At the HSE06+D3(BJ) level, ordered In0.25Ga0.75Te0.5S0.5 in #156 (at 6 gigapascals) shows a V/N of 22.8 Å^3/atom. At the r²SCAN level, AsGa3N4 in R3m shows a calculated energy band gap of 0.00 eV. At the PET-MAD-S 1.6 (machine-learned potential) level, GeSi9C2 in Pmm2 (+0.8% uniaxial strain along [100]) (remark: without LO-TO splitting) shows a maximum zone-center phonon frequency (no LO-TO splitting) of 654 1/cm. According to HSE06, Ag3Te2 in #99 has a V/N of 25.3 Å^3/atom. At the LDA level, Ga2CdSiO6 in #164 shows a hole effective mass mh* harmonically averaged over directions of 1.196 m₀. According to r²SCAN, YNaSeTe in #24 (-1.6% (001) biaxial strain) has a static dielectric constant ε0 of 8.4. According to PBEsol, Zr2N in I41/amd has a frequency of the lowest Γ-point optical mode (negative values denote imaginary frequencies) of 163.2 1/cm. According to GAM, Mo3WNb in #63 has a polycrystalline transverse sound velocity of 3.592 km/s and a Debye temperature derived from elastic moduli of 469.6 K.